First-principles data

When Ti3SeS (Cmcm) is calculated with PET-OMat-S (machine-learned potential), the formation energy is -1.0 eV per atom. We ran HSE06 on PdPtAg10 (C2/m) and found that its formation energy is 0.0 eV per atom. We ran PBEsol on InGaBAlP4 (Pm) and found that its formation energy is -0.2 eV per atom. We ran r2SCAN on Rb2La2SSe3 (P3m1) and found that its formation energy is -2.1 eV per atom. When Sc2CuGa3 (P3m1) is calculated with HSE06, the formation energy is -0.6 eV per atom. We ran rVV10 on MgY3O (Pmmm) (remark: doubtful: it includes the strain energy of another functional's geometry) and found that its formation energy is -1.2 eV per atom. We ran HSE06 on Be4TeO3 (P-43m) (remark: doubtful: it includes the strain energy of another functional's geometry) and found that its formation energy is -1.5 eV per atom. We ran rVV10 on Ag2ZrCl6 (R-3) and found that its formation energy is -1.4 eV per atom. When BaHSCl (P63mc) is calculated with MS0, the formation energy is -1.7 eV per atom. When Nb2CuC (R-3m) is calculated with optB88-vdW, the formation energy is -0.3 eV per atom. We ran PET-OMAD-S (machine-learned potential) on La2ZnGa3Al4 (P-4m2) and found that its formation energy is -0.4 eV per atom. When BaPtZn2Si (I4mm) is calculated with LDA, the formation energy is -0.5 eV per atom. When ordered MoGe0.5Si1.5 (P4/mmm) is calculated with BEEF-vdW, the formation energy is -0.4 eV per atom. We ran PET-OMat-S (machine-learned potential) on Na2LiNbS4 (P-42m) and found that its formation energy is -1.1 eV per atom. We ran LDA on KRbAl2S4 (Pm) and found that its formation energy is -1.4 eV per atom. When InBiO2 (C2/m) is calculated with r2SCAN, the formation energy is -1.4 eV per atom. When Ca2Pt2CoNiP4 (C222) is calculated with PET-OMat-S (machine-learned potential), the formation energy is -0.8 eV per atom. When Ta2CoP (Amm2) is calculated with vdW-DF-cx, the formation energy is -0.7 eV per atom. When Zr3AgZn2 (P4/mmm) is calculated with r2SCAN+rVV10, the formation energy is -0.2 eV per atom. We ran PET-OMAD-S (machine-learned potential) on BaSrCu2P2 (P-3m1) and found that its formation energy is -0.8 eV per atom. We ran r2SCAN+D3(BJ)-ATM on LuScAl2O6 (R3) and found that its formation energy is -3.6 eV per atom. We ran OFR2 on Cd3MgSeTe3 (Pmm2) and found that its formation energy is -0.6 eV per atom. We ran LDA on MgHfRuRh (F-43m) and found that its formation energy is -0.6 eV per atom. We ran r2SCAN on Li2BaSrAs2 (P-3m1) and found that its formation energy is -1.2 eV per atom. We ran LDA on NbPtS2Se2 (P-3m1) and found that its formation energy is -0.7 eV per atom. When P2O2S (P-3m1) is calculated with r2SCAN, the formation energy is -0.6 eV per atom. When CaSbNO2 (Ima2) is calculated with LDA (remark: doubtful: it includes the strain energy of another functional's geometry), the formation energy is -1.7 eV per atom. When TaIrPtAl (R3m) is calculated with N12 (remark: doubtful: it relaxed to a cell whose proportions differ from the given one's by over 8%), the formation energy is -0.6 eV per atom. When Sr2K3TlO4 (Cm) is calculated with r2SCAN+D3(BJ), the formation energy is -1.9 eV per atom. When Ti2Ir2Rh3Pt (Fmmm) is calculated with BLYP (remark: doubtful: it includes the strain energy of another functional's geometry), the formation energy is -0.7 eV per atom. We ran PBEsol on LaZnCd (P63/mmc) and found that its formation energy is -0.3 eV per atom. We ran r2SCAN on CaAg2SiSe4 (I222) and found that its formation energy is -0.8 eV per atom.